InNTi₂ MAX phase by r2SCAN → 300 K lattice-scattering resistivity in the basal plane 32.91 μΩ·cm, ρc (phonon-limited, 300 K) 36.25 μΩ·cm, total EPC strength λ 0.449, mean free path of electrons at room temperature 6.461 nm
Ag₂AuZn (I4/mmm) by r2SCAN → 300 K lattice-scattering resistivity in the basal plane 5.684 μΩ·cm, ρc (phonon-limited, 300 K) 5.564 μΩ·cm, total EPC strength λ 0.358, mean free path of electrons at room temperature 16.09 nm
ZrNi4Ag (F-43m), +2.4% biaxial strain in the (001) plane, other dimensions held by r2SCAN → 300 K lattice-scattering resistivity in the basal plane 14.45 μΩ·cm, ρc (phonon-limited, 300 K) 13.82 μΩ·cm, total EPC strength λ 0.146, mean free path of electrons at room temperature 9.316 nm
CuGeSr (P6₃/mmc) by r2SCAN → 300 K lattice-scattering resistivity in the basal plane 17.97 μΩ·cm, ρc (phonon-limited, 300 K) 456.4 μΩ·cm, total EPC strength λ 0.425, mean free path of electrons at room temperature 6.335 nm
Al₃AuLa (I4mm) by PBEsol → 300 K lattice-scattering resistivity in the basal plane 13.48 μΩ·cm, ρc (phonon-limited, 300 K) 16.17 μΩ·cm, total EPC strength λ 0.208, mean free path of electrons at room temperature 16.75 nm
CN₂Nb₃ (P-62m) by PBEsol (remark: doubtful: two programs disagree under PBEsol) → 300 K lattice-scattering resistivity in the basal plane 22.91 μΩ·cm
AlBaCuSi₂ (I-4m2) by PBEsol → 300 K lattice-scattering resistivity in the basal plane 37.21 μΩ·cm, ρc (phonon-limited, 300 K) 59.54 μΩ·cm, total EPC strength λ 0.378, mean free path of electrons at room temperature 7.386 nm
NZr₂ (P4₂/mnm) by PBEsol → 300 K lattice-scattering resistivity in the basal plane 32.02 μΩ·cm, ρc (phonon-limited, 300 K) 14.18 μΩ·cm, total EPC strength λ 0.362, mean free path of electrons at room temperature 7.203 nm
Hf₃IrZr₂ (R-3m), using the Zr₂Ti₃Ir cell parameters by PBEsol → 300 K lattice-scattering resistivity in the basal plane 41.45 μΩ·cm, ρc (phonon-limited, 300 K) 25.46 μΩ·cm, total EPC strength λ 0.435, mean free path of electrons at room temperature 4.700 nm
Ag2LaZn3 (P6/mmm) by r2SCAN → 300 K lattice-scattering resistivity in the basal plane 26.83 μΩ·cm, ρc (phonon-limited, 300 K) 21.84 μΩ·cm, total EPC strength λ 0.592, mean free path of electrons at room temperature 5.960 nm
AlCu₃ (P4/mmm) by PBEsol → 300 K lattice-scattering resistivity in the basal plane 3.956 μΩ·cm, ρc (phonon-limited, 300 K) 4.051 μΩ·cm, total EPC strength λ 0.266, mean free path of electrons at room temperature 18.60 nm
Zr3Nb2TiN6 (P3m1) by r2SCAN (remark: doubtful) → 300 K lattice-scattering resistivity in the basal plane 91.79 μΩ·cm, ρc (phonon-limited, 300 K) 85.45 μΩ·cm, total EPC strength λ 0.254, mean free path of electrons at room temperature 6.772 nm
AuCu₂Li (P4/mmm) by r2SCAN → 300 K lattice-scattering resistivity in the basal plane 4.438 μΩ·cm, ρc (phonon-limited, 300 K) 3.879 μΩ·cm, total EPC strength λ 0.200, mean free path of electrons at room temperature 23.95 nm
Al₃Ga₂Mg₃Zn (P-62m) by r2SCAN → 300 K lattice-scattering resistivity in the basal plane 15.67 μΩ·cm, ρc (phonon-limited, 300 K) 9.163 μΩ·cm, total EPC strength λ 0.378, mean free path of electrons at room temperature 12.24 nm
Al₃RuZr₂ (R-3m) by r2SCAN → 300 K lattice-scattering resistivity in the basal plane 62.98 μΩ·cm, ρc (phonon-limited, 300 K) 30.55 μΩ·cm, total EPC strength λ 0.571, mean free path of electrons at room temperature 3.571 nm
B₂Co₃Lu (P6/mmm) by r2SCAN → 300 K lattice-scattering resistivity in the basal plane 59.63 μΩ·cm, ρc (phonon-limited, 300 K) 6.564 μΩ·cm, total EPC strength λ 0.308, mean free path of electrons at room temperature 7.144 nm
SrMg2AuGa (I4mm) by r2SCAN → 300 K lattice-scattering resistivity in the basal plane 20.96 μΩ·cm, ρc (phonon-limited, 300 K) 15.30 μΩ·cm, total EPC strength λ 0.477, mean free path of electrons at room temperature 6.746 nm
MgZr3N4 (I4/mmm) by r2SCAN → 300 K lattice-scattering resistivity in the basal plane 17.72 μΩ·cm, ρc (phonon-limited, 300 K) 36.03 μΩ·cm, total EPC strength λ 0.590, mean free path of electrons at room temperature 6.241 nm
CaGa₃Rh (I4mm) by r2SCAN → 300 K lattice-scattering resistivity in the basal plane 26.77 μΩ·cm, ρc (phonon-limited, 300 K) 33.35 μΩ·cm, total EPC strength λ 0.809, mean free path of electrons at room temperature 4.225 nm
MgRh₂Zn (P4/mmm) by r2SCAN → 300 K lattice-scattering resistivity in the basal plane 5.625 μΩ·cm, ρc (phonon-limited, 300 K) 6.666 μΩ·cm, total EPC strength λ 0.227, mean free path of electrons at room temperature 14.52 nm
B₂CuTi₂ (P4/mbm) by r2SCAN → 300 K lattice-scattering resistivity in the basal plane 36.55 μΩ·cm, ρc (phonon-limited, 300 K) 77.53 μΩ·cm, total EPC strength λ 0.579, mean free path of electrons at room temperature 3.910 nm
AuPd2In3 (P4/mmm) by r2SCAN → 300 K lattice-scattering resistivity in the basal plane 16.51 μΩ·cm, ρc (phonon-limited, 300 K) 20.87 μΩ·cm, total EPC strength λ 0.653, mean free path of electrons at room temperature 6.821 nm
GeNi₂Y (R-3m) by r2SCAN → 300 K lattice-scattering resistivity in the basal plane 11.26 μΩ·cm, ρc (phonon-limited, 300 K) 37.39 μΩ·cm, total EPC strength λ 0.426, mean free path of electrons at room temperature 6.943 nm
Mg6Ir2Au (P-3m1) by r2SCAN → 300 K lattice-scattering resistivity in the basal plane 16.09 μΩ·cm, ρc (phonon-limited, 300 K) 23.66 μΩ·cm, total EPC strength λ 0.496, mean free path of electrons at room temperature 11.51 nm